Calculated properties

We ran PBEsol on Si: silicon with 1 F, 3 Si and 1 H added, in charge state +2, structure 7f59ad and found that its energy change from the start is 0.33 eV.